With r2SCAN, we obtain for the (010) Pb<sub>2</sub>SeTe surface (Pmn2<sub>1</sub>) (12.6 Å thick film) (remark: doubtful: the cell's symmetry or starting geometry may have kept it from a lower structure) a surface energy of 0.19 J m-2.

Calculations on KNa<sub>2</sub>YCl<sub>6</sub> (R3) with SCAN (remark: doubtful) yield an average electron effective mass of 5.31 m_e.

With r2SCAN, we obtain for CaAg<sub>2</sub>C<sub>2</sub>O<sub>6</sub> (R-3) a unit-cell parameter a of 5.193 angstrom and a cell length c of 17.73 angstrom.

With HSE06, we obtain for Zr2NbVO8F2 (Cm) (remark: doubtful: the cell and its end members may not have kept one structure) a ZrVO<sub>4</sub>F–ZrNbO<sub>4</sub>F mixing energy (C2/m endmembers as reference) of 29.76 meV/atom.

Calculations on the (110) Cs<sub>5</sub>HF<sub>4</sub> surface (I4/m) (13.4 Å thick film) with HSE06 yield a vertical distance between the film's topmost and bottommost nuclei of 12.39 angstrom and a shortest interatomic distance d<sub>min</sub> of 2.788 angstrom.

With BEEF-vdW, we obtain for a Sn<sub>Ge</sub> center in CoNiGe<sub>4</sub> (Fmmm) (sublattice concentration 1/16) a mean density of states in a window of roughly ±0.4 eV centred on E<sub>F</sub> of 0.408 states/eV per atom.

With r2SCAN, we obtain for SrCa<sub>2</sub>Ag<sub>9</sub> (C2/m) a mean density of states in a window of roughly ±0.4 eV centred on E<sub>F</sub> of 0.396 states/eV per atom.

With HSE06, we obtain for a neutral Li-on-Al antisite in Li2PtAl (F-43m) (64-atom cell) (remark: doubtful) a mean density of states in a window of roughly ±0.4 eV centred on E<sub>F</sub> of 0.304 states/eV per atom.

Calculations on a W<sub>Ti</sub> center in Ti<sub>2</sub>ZnN MAX phase (sublattice concentration 1/16) with r2SCAN+rVV10 yield a mean density of states in a window of roughly ±0.4 eV centred on E<sub>F</sub> of 0.486 states/eV per atom.

Calculations on Hg substituting for Al in Ti2AgAl3 (R-3m) (1 in 12) with r2SCAN yield a substitution energy of 1.07 eV.

Calculations on the (010) surface of ScNb2B4 (Immm) (8.4 Å film) with HSE06 yield a mean density of states in a window of roughly ±0.2 eV centred on E<sub>F</sub> of 0.458 states/eV per atom.

With r2SCAN, we obtain for Si substituting for P (site 2 of 2) in Al3NPAs (P1) (1 in 8) (remark: doubtful) a substitution energy of 2.48 eV.

Calculations on a 2D sheet of Li<sub>2</sub>ReBr<sub>6</sub> (P-31m) (2-layer) with HSE06 (remark: not the ground state) yield a calculated bandgap of 2.64 eV.

Calculations on the (100) Co<sub>4</sub>Ni<sub>5</sub> surface (I4/mmm) (14.7 Å thick film) with r2SCAN yield a mean density of states in a window of roughly ±0.2 eV centred on E<sub>F</sub> of 0.939 states/eV per atom, a spin polarisation of the electronic states near the Fermi level of -71.72 % and a largest local magnetic moment (spin contribution) of 2.115 μ_B.

Calculations on a Sn<sub>Pb</sub> center in CsPbInCl<sub>6</sub> (P312) (sublattice concentration 1/6) with SevenNet-l3i5 (machine-learned potential) yield a substitution energy of 0.52 eV.

Calculations on a V<sub>In</sub><sup>0</sup> center in Au<sub>3</sub>In (Pm-3m) (32-atom host supercell, Au-rich regime) with r2SCAN (remark: doubtful) yield a defect formation energy of 0.06 eV.

With r2SCAN, we obtain for a Se<sub>N</sub> center in Ti<sub>2</sub>InN (P6<sub>3</sub>/mmc) (sublattice concentration 1/8) a unit-cell parameter a of 3.135 angstrom, a cell length c of 14.07 angstrom, a mean dopant–neighbour distance over the 6 closest atoms of 2.368 angstrom and a relative change in mean atomic volume of 4.638 %.

With HISS+SOC, we obtain for the (11-20) BaAgZn<sub>2</sub> surface (R-3m) (6.7 Å thick film) a mean density of states in a window of roughly ±0.2 eV centred on E<sub>F</sub> of 0.521 states/eV per atom.

With PBEsol+DMFT, we obtain for the (110) TaMn<sub>2</sub>Ge surface (Fm-3m) (6.2 Å thick film) a largest paramagnetic-state d-shell local moment at long times of 2.954 μ_B and a max. d-shell μ<sub>inst</sub> of 3.261 μ_B.

Calculations on BaNiGe (Pnma) with PBEsol yield a mean density of states in a window of roughly ±0.4 eV centred on E<sub>F</sub> of 0.599 states/eV per atom.

With SCAN+rVV10, we obtain for a neutral S vacancy (next to 1 Hg, 1 Mg and 2 Zn) in Mg2Hg2ZnS5 (Cm) (30-atom cell, from the pure elements) a defect formation energy of 2.39 eV.

Calculations on the (100) Sr<sub>2</sub>Ca<sub>2</sub>Bi<sub>2</sub>S surface (I4/mmm) (10.3 Å thick film) with r2SCAN yield a valence band maximum below the vacuum level of 3.28 eV.

Calculations on the (010) surface of BaSr2RhO5 (Immm) (5.9 Å film) with rVV10+SOC (remark: doubtful: it includes the strain energy of another functional's geometry) yield a surface energy of 1.56 J m-2.

With rVV10, we obtain for Ag<sub>2</sub>Cu<sub>4</sub>BiAsSe<sub>8</sub> (Amm2) an E<sub>form</sub> of -0.10 eV per atom.

Calculations on Ga substituting for Zn in Pd7ZnSb2As2 (C2/m) (1 in 4) with PBEsol yield a mean density of states in a window of roughly ±0.4 eV centred on E<sub>F</sub> of 0.436 states/eV per atom.

With r2SCAN, we obtain for a neutral Ba vacancy in Ba2ZrTiO6 (P4mm) (30-atom cell) a M<sub>tot</sub> per cell of 2 μ_B and a largest local magnetic moment (spin contribution) of 0.208 μ_B.

Calculations on a V<sub>N</sub><sup>0</sup> center (next to 4 Al) in AlBN<sub>2</sub> (P-4m2) (32 atoms/cell) with MS1 yield a M<sub>tot</sub> per cell of 0.999 μ_B and a largest local magnetic moment (spin contribution) of 0.060 μ_B.

Calculations on a Tl<sub>Ge</sub> center in TiRuFeGe (F-43m) (sublattice concentration 1/8) with PET-OMat-S (machine-learned potential) yield a substitution energy of 2.76 eV.

Calculations on YZn<sub>2</sub>Ga<sub>2</sub> (P4/nmm) with r2SCAN yield a unit-cell parameter a of 4.086 angstrom and a cell length c of 10.72 angstrom.

With r2SCAN+D3(BJ), we obtain for a Sc<sub>Te</sub> center in hexagonal gallium monotelluride (sublattice concentration 1/16) a substitution energy of 1.93 eV.

With HSEsol, we obtain for Si substituting for Al in TiMo5Al2 (P-4m2) (1 in 8) a mean density of states in a window of roughly ±0.4 eV centred on E<sub>F</sub> of 0.394 states/eV per atom.

With PBEsol, we obtain for the (110) VPd surface (Pnma) (7.9 Å thick film) a surface energy of 2.40 J m-2.